Within r2SCAN+U, SrCr2O4 (Pmmn) is found to have a mean Bader charge (Sr) of 1.62 e, a mean Bader charge (Cr) of 1.82 e and a mean Bader charge (O) of -1.32 e.
ZrPTe (P4/nmm) was studied in r2SCAN+rVV10, where its mean Bader charge (Zr) equals 1.71 e, its mean Bader charge (P) equals -0.79 e and its mean Bader charge (Te) equals -0.91 e.
Cu3Te2S2 (C2/m) was studied in DFT-r2SCAN, where its mean Bader charge (Cu) equals 0.50 e, its mean Bader charge (Te) equals 0.04 e and its mean Bader charge (S) equals -0.79 e.
Within DFT-r2SCAN, Rb2Ce(BO3)2 (R-3m) is found to have a mean Bader charge (Rb) of 0.86 e, a mean Bader charge (Ce) of 2.47 e, a mean Bader charge (B) of 2.40 e and a mean Bader charge (O) of -1.50 e.
Within r2SCAN+rVV10, Cs6K3AlBi4 (P63/mmc) is found to have a mean Bader charge (Cs) of 0.65 e, a mean Bader charge (K) of 0.71 e, a mean Bader charge (Al) of 1.10 e and a mean Bader charge (Bi) of -1.78 e.
SrTiVO5 (C2/c) was studied in r2SCAN+U, where its mean Bader charge (Sr) equals 1.65 e, its mean Bader charge (Ti) equals 2.41 e, its mean Bader charge (V) equals 2.11 e and its mean Bader charge (O) equals -1.23 e.
PdS2O7 (P21/c) was studied in DFT-r2SCAN, where its mean Bader charge (Pd) equals 1.32 e, its mean Bader charge (S) equals 4.00 e and its mean Bader charge (O) equals -1.33 e.
Ag2Sc2HfS6 (P-31m) was studied in DFT-r2SCAN, where its mean Bader charge (Ag) equals 0.52 e, its mean Bader charge (Sc) equals 1.85 e, its mean Bader charge (Hf) equals 2.24 e and its mean Bader charge (S) equals -1.16 e.
RbTl2IrBr6 (Pmmn) was studied in r2SCAN+rVV10, where its mean Bader charge (Rb) equals 0.87 e, its mean Bader charge (Tl) equals 0.70 e, its mean Bader charge (Ir) equals 0.73 e and its mean Bader charge (Br) equals -0.50 e.
Within r2SCAN+rVV10, YAuTe2 (Ima2) is found to have a mean Bader charge (Y) of 1.82 e, a mean Bader charge (Au) of -0.44 e and a mean Bader charge (Te) of -0.69 e.
Within DFT-r2SCAN, HfTi2Sn (Cmcm) is found to have a mean Bader charge (Hf) of 1.21 e, a mean Bader charge (Ti) of 0.43 e and a mean Bader charge (Sn) of -1.93 e.
Within r2SCAN+rVV10, C12H12Br4O2 (C2/c) is found to have a mean Bader charge (C) of 0.17 e, a mean Bader charge (H) of 0.05 e, a mean Bader charge (O) of -1.10 e and a mean Bader charge (Br) of -0.12 e.
CrMnFeSb (F-43m) was studied in DFT-r2SCAN, where its mean Bader charge (Cr) equals 0.43 e, its mean Bader charge (Mn) equals 0.35 e, its mean Bader charge (Fe) equals -0.15 e and its mean Bader charge (Sb) equals -0.62 e.
Within DFT-r2SCAN, Ta2VB2 (P4/mbm) is found to have a mean Bader charge (Ta) of 1.08 e, a mean Bader charge (V) of 0.71 e and a mean Bader charge (B) of -1.43 e.
Within DFT-r2SCAN, Mg5Al2 (Ibam) is found to have a mean Bader charge (Mg) of 1.38 e and a mean Bader charge (Al) of -3.45 e.
SrCu4Ga2 (I4/mcm) was studied in DFT-r2SCAN, where its mean Bader charge (Sr) equals 1.34 e, its mean Bader charge (Cu) equals -0.30 e and its mean Bader charge (Ga) equals -0.08 e.